Formula & Symmetry & System & Method & Net magnetic moment [μB/atom] & experiment \\
\hline
EuRu4P12 & Im-3, #204 & - & PBE+U & 0.4 & saturation moment per atom = 0.253 μB (filled skutterudite, 5 K, at 5 T, only about 60% of Eu orders, impurity phases suspected) \\
Li2MnSiO4 & Fmm2 & -0.5% biaxial strain in the (100) plane & PBE & 0.0 & - \\
W3Fe & R-3m, #166 & - & r²SCAN & 0.6 & - \\
Zr2FeBiTe2 & P-4m2, #115 & under biaxial strain of +3% in the (001) plane & r²SCAN & 0.3 & - \\
cubic Laves phase ZrCo2 & - & ferromagnetic & WC & 0.0 & - \\
MnSnN2 & P3m1, #156 & (0001)-plane biaxial strain: +1.5%, cell clamped out of plane & LDA & 0.6 & - \\
CoNiO2 & R-3m & +1.5% uniaxial strain along [0001], other dimensions held & PBEsol & 0.2 & - \\
FeNiB & Ima2, #46 & under biaxial strain of +1.2% in the (001) plane & LDA (VWN) & 0.6 & - \\